Q: What does PET-OMat-S (machine-learned potential) give for Cu3Mg2CdAs4 (P-42m)?
A: The lowest optical phonon at the zone centre (negative if imaginary) is -27.29 cm⁻¹.

Q: What does PBE+D3(BJ) give for ordered AlSe0.5S0.5 (P-3m1)?
A: The lowest optical phonon at the zone centre (negative if imaginary) is 23.79 cm⁻¹.

Task: estimate the PET-OMat-S (machine-learned potential) result for TiCo2PtSi4 (Pm).
Answer: lowest optical phonon at the zone centre (negative if imaginary) 113.3 cm⁻¹

Task: estimate the EAM (force field) result for FeCo2Pd (P-6m2).
Answer: lowest optical phonon at the zone centre (negative if imaginary) 75.24 cm⁻¹

Task: estimate the PET-OMat-S (machine-learned potential) result for high quartz (SiO2).
Answer: lowest optical phonon at the zone centre (negative if imaginary) -27.77 cm⁻¹

Q: What does PBE give for MgSnP2 (I-42d)?
A: The lowest optical phonon at the zone centre (negative if imaginary) is 84.93 cm⁻¹.

Q: What does PBEsol give for CsHgSb (P63/mmc)?
A: The lowest optical phonon at the zone centre (negative if imaginary) is 26.25 cm⁻¹.

Q: What does PBE give for anduoite (RuAs2) (+0.75% uniaxial strain along [010])?
A: The lowest optical phonon at the zone centre (negative if imaginary) is 124.9 cm⁻¹.